DFT results

a-Si-La-Al-O (cation ratio Si:La:Al = 53:29:18) was studied in a learned potential, where its dens. equals 3.652 g cm⁻³, its atomic density equals 68.890 atoms/nm³ and its ⟨CN_cation⟩ equals 4.924.
a-Si23Al9.9B8.2O30N28.8 was studied in r²SCAN+rVV10 (remark: a learned potential made the glass), where its dens. equals 2.629 g cm⁻³, its Young's modulus (Y) equals 136.249 GPa, its ⟨CN_cation⟩ equals 3.816, its mean bond length equals 1.689 Å and its per-atom formation energy equals -1.929 eV/atom.
amorphous germanium-arsenic-antimony-tellurium (14 at.% Ge, 6 at.% As, 10 at.% Sb and 70 at.% Te) was studied in r²SCAN+rVV10 (remark: a learned potential made the glass), where its dens. equals 5.590 g cm⁻³, its Young's modulus (Y) equals 20.574 GPa, its mean coordination number equals 2.553, its mean bond length equals 2.752 Å and its per-atom formation energy equals 0.063 eV/atom.
Within r²SCAN+rVV10, amorphous germanium-arsenic-tellurium (24 at.% Ge, 25 at.% As and 51 at.% Te) (remark: a learned potential made the glass) is found to have a dens. of 5.290 g cm⁻³, a Young's modulus (Y) of 23.519 GPa, a mean coordination number of 2.740, a mean bond length of 2.611 Å and a per-atom formation energy of 0.073 eV/atom.
Within r²SCAN+rVV10, a-ITZO (In:Zn:Sn = 46:36:18) (remark: a learned potential made the glass) is found to have a dens. of 6.522 g cm⁻³, a Young's modulus (Y) of 105.236 GPa, a ⟨CN_cation⟩ of 5.225, a mean bond length of 2.097 Å and a per-atom formation energy of -1.712 eV/atom.
Within r²SCAN+rVV10, a-IGO (Ga:In = 94:6) (remark: a learned potential made the glass) is found to have a dens. of 5.320 g cm⁻³, a Young's modulus (Y) of 120.649 GPa, a ⟨CN_cation⟩ of 4.692, a mean bond length of 1.911 Å and a per-atom formation energy of -1.988 eV/atom.
Within a learned potential, a-Si-Al-Y-O (cation ratio Si:Al:Y = 41:31:28) is found to have a dens. of 3.307 g cm⁻³, an atomic density of 74.741 atoms/nm³ and a ⟨CN_cation⟩ of 4.809.
a-IGO (In:Ga = 73:27) was studied in r²SCAN+rVV10 (remark: a learned potential made the glass), where its mass density ρ_m equals 6.43 g cm⁻³.